According to r²SCAN, a (0001) slab of kappa-Mo4Zr9O3 (3 Zr termination above MoO3) has an electron work function of 3.5 eV.
At the r²SCAN level, a (100) slab of Ga5CoU (#123) (3 Ga termination above UCoGa2) shows an electron work function of 4.5 eV.
At the r²SCAN level, a (001) slab of In5IrY (#123) (2 In termination above Ir) shows an electron work function of 4.1 eV.
At the r²SCAN level, a (001) slab of HgCs (#2) (Hg termination above Cs) shows an electron work function of 2.1 eV.
According to r²SCAN, a (11-20) slab of Ag4Mg6Ba (#187) (Mg2Ag termination above BaMg2Ag2) has an electron work function of 3.4 eV.
At the r²SCAN level, a (001) slab of Pd4S (#114) (S termination above 2 Pd) shows an electron work function of 5.3 eV.
At the r²SCAN level, a (101) slab of In4La3Ge (#140) (Ge termination above In) shows an electron work function of 3.6 eV.
According to r²SCAN, a (111) slab of half-Heusler FeTiSb (Sb termination above Fe) has an electron work function of 5.0 eV.
At the r²SCAN level, a (110) slab of HfMnCuSe4 (#74) (MnHfSe4 termination above Cu) shows an electron work function of 5.5 eV.
According to r²SCAN, a (001) slab of theta-Al45Cr7 (3 Al termination above Cr) has an electron work function of 4.5 eV.
At the r²SCAN level, a (10-11) slab of Pd7P3 (#148) (Pd termination above P) shows an electron work function of 4.8 eV.
At the r²SCAN level, the (100) surface of Ba2EuReO6 (Fm-3m) (ending in O over 2 Ba) shows an electron work function of 1.9 eV.
At the r²SCAN level, a (010) slab of NiTmB4 (#55) (2 B termination above Tm) shows an electron work function of 4.8 eV.
At the r²SCAN level, the (100) surface of Ca2MgRh4Ge3 (P-4m2) (ending in CaMgRh2Ge over CaRh2Ge2) shows an electron work function of 3.7 eV.
According to r²SCAN, a (101) slab of KHg2-type Al2Sr (Sr termination above 2 Al) has an electron work function of 2.3 eV.
At the r²SCAN level, the (001) surface of CoNi5 (P4/mmm) (ending in Ni over Co) shows an electron work function of 4.6 eV.
At the r²SCAN level, a (10-10) slab of six-layer hexagonal RuBaO3 (half a layer of Ba2Ru2 termination above O) shows an electron work function of 3.3 eV.
According to r²SCAN, a (110) slab of Ni8Ge (#139) (Ni2Ge termination above 3 Ni) has an electron work function of 4.8 eV.
According to r²SCAN, the (0001) surface of LuCuSi (P63/mmc) (ending in half a plane of Lu over CuSi) has an electron work function of 2.2 eV.
At the r²SCAN level, the (001) surface of ThRhSi3 (I4mm) (ending in Th over Si) shows an electron work function of 2.7 eV.
According to r²SCAN, a (001) slab of famatinite (Cu3SbS4) (half a layer of Cu termination above 2 S) has an electron work function of 4.9 eV.
According to r²SCAN+rVV10, a (110) slab of AlMnAg2Se4 (#82) (Se termination above AgMn) has an electron work function of 5.8 eV.
At the r²SCAN level, a (130) slab of Ir2WTi3 (#65) (half a layer of Ti termination above WIr2) shows an electron work function of 3.4 eV.
According to r²SCAN, a (10-11) slab of Ti5CN4 (#166) (Ti termination above N, C, Ti and Ti) has an electron work function of 3.9 eV.
At the r²SCAN level, a (011) slab of MnCrV6 (#38) (VMn termination above VCr) shows an electron work function of 3.9 eV.
According to r²SCAN, the (101) surface of SrPt2Ge2 (P4/nmm) (ending in 2 Sr over PtGe) has an electron work function of 2.0 eV.
According to r²SCAN, a (210) slab of InAuCa (#62) (Au termination above Ca) has an electron work function of 3.5 eV.
According to r²SCAN, a (001) slab of Zn4Ag3Mg (#71) (MgAg termination above AgZn) has an electron work function of 3.9 eV.
At the r²SCAN level, a (100) slab of L10 PtMn (Mn termination above Pt) shows an electron work function of 3.0 eV.
According to r²SCAN, the (001) surface of Mn3Al5 (I4/mmm) (ending in 2 Al over 2 Mn) has an electron work function of 4.3 eV.
At the r²SCAN level, a (114) slab of Mn3Sr2As2O2 (#139) (half a layer of Mn termination above SrAs) shows an electron work function of 3.4 eV.
According to r²SCAN, a (100) slab of AlCr3B4 (#47) (AlB4 termination above 3 Cr) has an electron work function of 4.8 eV.